First-principles data

Calculations on Hᵢ in sphalerite (ZnS) (most stable geometry for each charge state) with HSE06 (remark: not checked against measurements) yield a change in defect formation energy at -1.5% volumetric strain under hydrostatic deformation, charge state +1, Fermi level at the VBM of 101 meV, a change in defect formation energy at +1.5% volumetric strain under hydrostatic deformation, charge state +1, Fermi level at the VBM of -99 meV, a formation energy relative to the unstrained crystal at +2% biaxial strain in the (001) plane, most stable orientation, defect charge +1, Fermi energy at the valence band edge of -28 meV, a strain-induced shift in formation energy for the lowest-energy defect orientation, uniaxial stress along [110], -1% strain, q = +1, EF = E_VBM of 60 meV and a strain-induced shift in formation energy for the lowest-energy defect orientation, uniaxial stress along [110], +1% strain, q = +1, EF = E_VBM of -16 meV.

Calculations on the reaction Si-O + H2O → Si-OH + H-O of one molecule with one Si-O bond in amorphous-phase ZrSiO₄ (lowest of all such bonds tested) with rev-vdW-DF2 on r2SCAN+rVV10 geometries (remark: barely checked against measurements; a learned potential made the glass; probably about 0.2 eV too low, to judge by coupled cluster on molecules; the search is unsure in glasses with a metal) yield a transition-state energy relative to the gas-phase molecule and pristine glass of 0.08 eV.

With r²SCAN, we obtain for an O atom (bonded to 1 In and 3 Zn; 2.85 Å from the defect) at an O vacancy holding one H (charge +1; as H on metal; the missing O was bonded to 2 Ga and 1 Zn; nearest metals Ga at 1.7 Å, Ga at 1.9 Å, Zn at 2.0 Å, In at 3.2 Å and Zn at 3.4 Å) in a-InGaZnO (In:Ga:Zn = 1:1:2) (remark: not checked against measurements; a learned potential made the glass; without the cell's charged background, about 0.2 eV higher per unit of positive charge; with the core hole its sign may differ) an O 1s binding energy shift without final-state effects, relative to the O average in the defect-free film of 0.28 eV and an initial-state ΔBE(O 1s) vs. the same atom without the defect of 0.18 eV.

With r²SCAN, we obtain for Mn at the Mo(110)/TiN(111) coincidence interface with Ti-terminated TiN (1 solute per 0.98 nm², 14:13 surface unit cell match, twist angle 0.8°, TiN strain 0.2% and -2.7%) (remark: this method missed its lab check; an idealized interface, with no sites tried inside the TiN) a Rice-Wang change in work of separation per solute atom, solute on the Mo fracture surface (negative if embrittling) of -0.57 eV and a change in work of separation per unit area (solute on the Mo fracture surface) of -0.09 J m⁻².

Calculations on the aqueous equilibrium [Sr(H2O)9]²⁺ + HPO4²⁻ ⇌ [Sr(HPO4)(H2O)7] + 2 H2O (ligand, in any protonation state: phosphate) with ωB97M-V/C-PCM//B3LYP-D4 with no outer waters (remark: the same calculation in ωB97M-V/SMD missed its lab check) yield a lg K for complex formation at 25 °C of 14.2.

Calculations on N on O's site next to Sc on Hf's site in monoclinic HfO2 (P21/c) (charge +1, at a 3-fold site of O, C1 symmetry, local vibrational mode: the only one, mainly a stretch of O-N) with PBEsol at r2SCAN's lattice (remark: its lab check passed, but had no case like this) yield a vibrational frequency in the harmonic approximation of 987 cm⁻¹.

With r²SCAN, we obtain for a Ga atom (bonded to 4 O; 3.39 Å from the defect) at interstitial H (charge +1; as a hydroxyl; nearest metals Ga at 2.4 Å, Ga at 2.6 Å, Ga at 2.6 Å, Ga at 2.8 Å and Ga at 3.4 Å) in amorphous gallium-zinc oxide (5:1 Ga:Zn) (remark: such values missed their lab check; a learned potential made the glass; includes a lasting rearrangement of the glass) a ⁷¹Ga quadrupole coupling constant (C_Q) of -10.6 MHz and a ηQ of 0.75.

Calculations on a Si atom (bonded to 3 Si at 2.34 to 2.40 Å; 0.0 Å from the defect's centre; 0.6 Å into the Si from the Si/SiO2 interface at the channel's lower face) at a Si dangling bond (backed by three Si) (charge 0; spin moment 1 μB; 0.6 Å into the Si from the Si/SiO2 interface at the channel's lower face) in a stack of HfO2/SiO2 on Si(001) (model 2) with HSE06 (remark: one small model of the interface) yield a ground-state intrinsic atomic orbital (IAO) charge on the silicon atom of -0.03 e.

With r²SCAN, we obtain for Ge-substituted InP (F-43m, 3.7% Ge occupancy on the P site, 7.3×10²⁰ cm⁻³) (periodic impurity array (q = 0), undoped r2SCAN+rVV10 latt. params., w/o SOC) (remark: not checked against measurements; one dopant per cell can't show mixed charge states) a free holes per dopant of 1.

Calculations on the reaction N-H* + MoO2Cl2 → N-MoO2Cl* + HCl at a full inhibitor layer of benzotriazole (bound by benzotriazole + NH2* → C6H4N3* + NH3; 3.4 per nm²) on a-Si₃N₄ with 4.3 NH₂/nm² and 4.3 NH/nm² (supercell area 1.16 nm², p_gas = 10 Pa) with transition-state theory on r2SCAN+rVV10 (remark: not checked against measurements; a higher saddle may lie on the way; an unconfirmed saddle; its edge-sharing tetrahedra may be unusually reactive; one patch of a glass that a learned potential made; other bonds change too; the by-product is still bonded; the slab has a lower form; with estimated vibrations) yield a log10 of the net rate per site in s⁻¹ at 250 °C, for this reaction in the absence of competing ones of -9.6, a log10 of the net rate per site in s⁻¹ at 400 °C, for this reaction in the absence of competing ones of -7.6 and a log10 of the net rate per site in s⁻¹ at 550 °C, for this reaction in the absence of competing ones of -6.3.

With HSE06 on r2SCAN+rVV10 geometries, we obtain for zb-GaN with 12.5% of the cations replaced by Be and 4.17% of the N sites left vacant for charge compensation (fully relaxed, single Ga₄₂Be₆N₄₆ SQS) (remark: not checked against measurements) a ΔEv relative to wurtzite (anion alignment) of -0.11 eV and an E_CBM − E_CBM(wurtzite), aligned at the anions of -0.17 eV.

With B3LYP-D4/C-PCM, we obtain for the first transition state in the aqueous oxidation of the Si-Si bond of Si(SiH3)(OH)F-SiH3 (a cluster model of silicon) by peracetic acid (3 further explicit waters, etchant at 1 mol/L, multistep oxidation; at this point: Si-O forms and H transfer) a Si-Si bond distance (bond to the leaving group) of 2.357 Å, a magnitude of the unstable-mode frequency of 134 cm⁻¹, a Si-O distance (forming bond) of 2.210 Å and a bond angle between the attacking and departing groups of 85 °.

Calculations on a C vacancy with 3 N in place of 3 Si beside it near the interface of SiO2 on the polar faces of 4H-SiC (3.8 Å into the 4H-SiC from its (0001) silicon-face interface with SiO₂ (interface 1)) with HSE06 (remark: one site in one model; a broken-symmetry spin state; this method missed its lab check) yield an isotropic part of the C1̄3 hyperfine tensor on the atom with the most spin, charge state +2 of 268.8 MHz.

Calculations on the gas-phase dissociation SH(OMe) → S(OMe) + H with PBE0-D3(BJ)//ωB97X-D3(BJ) (remark: not checked against measurements) yield a BDE at 0 K of 3.14 eV.

With r2SCAN+rVV10, we obtain for a free-standing (110) film of 16 cation layers cut from zinc blende (F-43m) GaN (clean slab, indexed to a 4.5 × 4.5 × 4.5 Å bulk cell) (remark: this method missed its lab check) a (d_1,2 − d_bulk)/d_bulk for cation planes numbered from the surface (mean over both sides of the slab) of -15.8 %, a (d_2,3 − d_bulk)/d_bulk for cation planes numbered from the surface (mean over both sides of the slab) of 3.9 %, a (d_3,4 − d_bulk)/d_bulk for cation planes numbered from the surface (mean over both sides of the slab) of -1.3 %, a (d_4,5 − d_bulk)/d_bulk for cation planes numbered from the surface (mean over both sides of the slab) of 0.3 %, a (d_5,6 − d_bulk)/d_bulk for cation planes numbered from the surface (mean over both sides of the slab) of -0.2 % and a (d_6,7 − d_bulk)/d_bulk for cation planes numbered from the surface (mean over both sides of the slab) of -0.1 %.

Calculations on a CuInP2S6-type monolayer of CuInP2S6 (at +4% biaxial strain, relaxed from a polar start, dipole pointing up) with LDA (remark: the same calculation in r2SCAN+rVV10 missed its lab check) yield a height of the mobile cation above the layer's middle of 1.348 Å.

Calculations on adsorbed BN on Al/Ni-terminated NiAl(110) with r2SCAN+rVV10//rev-vdW-DF2 (remark: the same calculation in rev-vdW-DF2 missed its lab check) yield an energy of formation from BH₃(g), NH₃(g) and H₂(g) of -0.65 eV.

Calculations on Cu on In's site in bixbyite In2O3 (Ia-3) (charge +1, spin 3/2, on the In site with 6 O at a mean 2.18 Å, about C1 symmetry, nucleus: Cu with 6 O at 1.99 to 2.08 Å, part of the defect and with the most spin) with DD-PBE0 on HSE06 geometries (remark: the ground state is unsure) yield a net spin within the atom's Voronoi cell of 1.017 electrons.

Calculations on Ga_{Ru} in B2 RuAl with RPBE (remark: not checked against measurements) yield a relaxation volume of 3.3 Å3, a strain derivative of the formation energy under tensile biaxial strain in the (001) plane of -42 meV/% and a slope of defect formation energy vs. axial tensile strain, uniaxial stress in the [100] direction of -14 meV/%.

Calculations on bilayer 3R-MoSe₂ with stacking sequence AbA-BcB from bottom to top (biaxial strain ε = +1%, site order: bottom to top, uppercase = anion) with r2SCAN+rVV10 (remark: not checked against measurements) yield a vdW gap d_vdW (atomic plane to atomic plane) of 3.243 Å, an electrostatic potential of the top vacuum region relative to the bottom one of -51.5 mV, a rigid-layer shear (C) mode frequency of 16.6 cm⁻¹, an interlayer breathing mode of rigid layers of 28.4 cm⁻¹, an energy difference between the two topmost valence bands at K of 55 meV and a V_top − V_bottom (mean electrostatic potential at each layer's atoms) of -49.5 mV.

With harmonic transition-state theory on rev-vdW-DF2, we obtain for the reaction CHCC(O)CCHCHC* → CCHCHCC(C)O* + CH* on Ir(111) (remark: this method missed its lab check on barriers) a 200 °C forward rate constant, log10(k/s⁻¹) of 0.3, a 300 °C forward rate constant, log10(k/s⁻¹) of 2.5, a 400 °C forward rate constant, log10(k/s⁻¹) of 4.2 and a log10 of the reverse rate coefficient in s⁻¹ per surface site at 300 °C, for unit coverages of the reacting species of -0.3.

Calculations on the H-transfer step from adsorbed CHCHC to the Co(0001) surface, CHCHC* → CCHC* + H* with rev-vdW-DF2 (remark: not checked against measurements) yield a reaction energy E_rxn, non-interacting separate adsorbates of 0.10 eV.

Calculations on the gas-phase dissociation SnMe2(tBu) → SnMe(tBu) + CH3 with B2GP-PLYP-D3(BJ)//ωB97X-D3(BJ) (remark: not checked against measurements) yield a BDE at 0 K of 1.65 eV.

With HSE06, we obtain for free-standing 2H-WS₂ monolayer containing Mn_W beside V_S (remark: such sites, shapes and spins missed their lab check) a net magnetic moment from spin at q = -2 of 3 μ_B, a nearest-neighbour Mn–S distance in charge state -2 of 2.30 Å and a Bader charge on Mn (q = -2) of 1.13 e.